Computed values

crystal & case & method & CBM depth below vacuum [eV] \\
\hline
IrCoCl$_{6}$ & atomically thin sheet, biaxially strained in plane by +1.5% & HSE03 & 5.16 \\
Bi$_{5}$SbSeTe$_{8}$ & atomically thin sheet, biaxially strained in plane by -2% & MS2 & 4.17 \\